formula  symmetry  system  theory  remark  result
one Sc atom on free-standing monolayer h-BN with a Stone-Wales defect  -  -  RPBE on r2SCAN+rVV10 geometries  the same calculation in r2SCAN+rVV10 missed its lab check  binding energy at the most stable site, relative to the free atom (positive = bound) 4.01 eV; energy at the most stable site relative to an adatom on the pristine sheet -4.08 eV
iridium  Fm-3m  Ti_Ir-H_i pair, supercell of 108 sites, pair distance 2.04 Å, 4 shared host neighbours, H with 5 neighbouring Ir  DFT-r2SCAN  not checked against measurements  binding energy (positive for attraction) 0.164 eV
Ca/GaS monolayer with one upper-face S monovacancy (one Ca atom, no substrate)  -  -  HSE06+rVV10 on r2SCAN+rVV10 geometries  the same calculation in r2SCAN+rVV10 missed its lab check; a lower state that displaces an atom of the sheet isn't counted  binding energy at the most stable site, relative to the free atom (positive = bound) 2.67 eV; energy at the most stable site relative to an adatom on the pristine sheet -1.16 eV
molybdenum  Im-3m  Cu_Mo-C_i pair, supercell of 108 sites, pair distance 2.10 Å, 4 shared host neighbours, C with 5 neighbouring Mo  RPBE on rescaled r2SCAN geometries  not checked against measurements; the interaction reaches far, so further shells and periodic images may matter  binding energy (positive for attraction) -0.111 eV
copper  Fm-3m  Mn_Cu–F_Cu defect pair, 108-site supercell, pair separation 2.01 Å, lattice-site separation 2.53 Å, 4 common host neighbors  RPBE on rescaled r2SCAN geometries  the same calculation in r2SCAN missed its lab check on indium's pairs in Cu and Ag  binding energy (positive for attraction) 0.280 eV
nickel monosilicide  Pnma  pair of Al atoms, each substituting for Si,, structure type: MnP, supercell: 96 sites, pair distance: 3.85 Å, site-to-site distance: 3.80 Å, shared host neighbors: 2  RPBE on rescaled r2SCAN geometries  not checked against measurements  binding energy (positive for attraction) -0.036 eV
ruthenium  P6_3/mmc  Ti_Ru–P_Ru defect pair, 96-site supercell, pair separation 3.75 Å, lattice-site separation 3.79 Å, 4 common host neighbors  RPBE on rescaled r2SCAN geometries  the same calculation in r2SCAN missed its lab check on indium's pairs in Cu and Ag; the interaction reaches far, so further shells and periodic images may matter  binding energy (positive for attraction) -0.032 eV
Al  Fm-3m  H-S pair (interstitial H and S off-centre on a vacant Al site), 108-site supercell, 2.65 Å apart, sharing 2 host neighbours, H beside 4 Al, S beside 3 Al  RPBE on rescaled r2SCAN geometries  not checked against measurements; may include binding to the vacancy beside S  binding energy (positive for attraction) 0.124 eV
free-standing monolayer 1H-MoS2 with three empty S columns encircling one ring and one adsorbed Ga atom  -  -  rev-vdW-DF2 on r2SCAN+rVV10 geometries  the same calculation in r2SCAN+rVV10 missed its lab check  binding energy at the most stable site, relative to the free atom (positive = bound) 3.43 eV; energy of the transition state for crossing the sheet, with the free atom as zero -2.45 eV; energy at the most stable site relative to an adatom on the pristine sheet -2.12 eV; transition-state energy of through-layer migration, adatom on the pristine layer as reference -1.14 eV
nickel monoaluminide  Pm-3m  defect complex of Ti_Al with off-centre O_Ni, CsCl structure, 108-atom host supercell, relaxed distance 3.24 Å, ideal site distance 2.48 Å, no common host neighbors, O with 4 Al and 1 Ni neighbors  DFT-r2SCAN  not checked against measurements; may include binding to the vacancy beside O  binding energy (positive for attraction) -0.167 eV
copper dialuminide  I4/mcm  Ti_Al-N_i pair, structure: θ phase, supercell size: 96 sites  PBEsol on rescaled r2SCAN geometries  not checked against measurements; may not be converged with the k-mesh  binding energy Eb in the most energetically favorable arrangement identified (positive values indicate attraction) 0.099 eV
cobalt  Fm-3m  Ti_Co-O_i pair, 108-site cell, pair distance 3.08 Å, 3 common host neighbours, O with 6 Co neighbours, moments antiparallel  RPBE on rescaled r2SCAN geometries  not checked against measurements  binding energy (positive for attraction) -0.028 eV
rhodium  Fm-3m  Al_Rh-N_i pair, supercell of 108 sites, pair distance 3.38 Å, 3 shared host neighbours, N with 6 neighbouring Rh  DFT-r2SCAN  not checked against measurements  binding energy (positive for attraction) 0.117 eV
ruthenium aluminide  Pm-3m  pair of carbon and nitrogen interstitials, CsCl type structure, 108-site supercell, 3.61 Å apart, sharing 1 host neighbour, C beside 2 Al and 4 Ru, N beside 2 Al and 4 Ru  RPBE on rescaled r2SCAN geometries  not checked against measurements  binding energy (positive for attraction) -0.053 eV
one F atom on freestanding h-BN monolayer with a 6-atom vacancy cluster (one hexagon)  -  -  HSE06-D3(BJ) on r2SCAN+rVV10 geometries  barely checked against measurements  binding energy at the most stable site (relative to the free atom, positive if bound) 5.17 eV; deepest-site energy referenced to half the gas-phase F2 energy, negative if favorable -4.41 eV; energy relative to an adatom on the pristine sheet, at its deepest site -4.08 eV